formula, space group, system, method, remark, E_surf [J m-2]
monoclinic Cu2AgCa2, No. 15, "(010) facet, 11.1 Å film", PBEsol, -, 0.88
tetragonal AlCa2Sr, No. 123, "(110) facet, 5.3 Å film", vdW-DF3-opt2, doubtful: it includes the strain energy of another functional's geometry, 0.57
monoclinic CrSrBaO4, No. 11, "(100) facet, 11.1 Å film", PBEsol, -, 0.66
tetragonal Zn5Ag2Rh, No. 139, "(100) facet, 9.8 Å film", LDA, doubtful: it includes the strain energy of another functional's geometry, 1.79
Nb6MoRu, I4/mmm, "(100) surface, 6.8 Å film", r2SCAN, -, 2.60
rhombohedral Hf2MgC, No. 166, "(11-20) facet, 6.5 Å film", SevenNet-0 (machine-learned potential), -, 1.67
tetragonal Ga2Ca2Sr, No. 139, "(100) facet, 9.7 Å film", PBEsol, -, 0.57
MgPb2SSe2, P3m1, "(11-20) surface, 10.2 Å film", LDA, doubtful: it includes the strain energy of another functional's geometry, 0.55